1. CrFeNiCu (P4mm), (110) surface, 6.9 Å film: GGA-PBE (remark: doubtful) work function 4.5 eV
2. PbSi2Ge3 (P3m1), (11-20) surface, 6.2 Å film: GGA-PBEsol (remark: doubtful: it includes the strain energy of another functional's geometry) surface energy per unit area 0.7 J m⁻²
3. (001) BaS$_{2}$ surface (Cmcm), 15.0 Å thick film: RPBE (remark: doubtful: it includes the strain energy of another functional's geometry) surface energy per unit area 0.2 J m⁻²
4. C$_{2}$Si (P3m1), neutral Si-on-C antisite defect (site 3 of 4), 24-atom supercell under -1.2% (0001) biaxial strain ({111} of the parent cubic lattice): GGA-PBE largest displacement of a host atom 0.343 Å
5. ordered W$_{0.5}$Mo$_{0.5}$Se$_{2}$ (P-6m2), neutral Se-on-Mo antisite defect, -1.2% biaxial strain in the (0001) plane, 24-atom supercell: PBE+D3(BJ) average nearest-neighbor outward relaxation at the defect site 0.184 Å, largest displacement of a host atom 0.465 Å
6. Al₂GaInSb₄ (#8), (010) surface plane, 8.8 Å slab: PBE+D3 VBM depth below vacuum 4.6 eV
7. PtNi$_{3}$Si$_{4}$ (Pm), Pd on the Ni site (site 3 of 3), Pd doping level: 8.33%: GGA-PBE DOS within ~0.4 eV of E$_{F}$ 0.309 states/eV per atom
8. WSSe (R3m), atomically thin sheet, 1-layer slab: LDA (remark: doubtful) VBM depth below vacuum 5.3 eV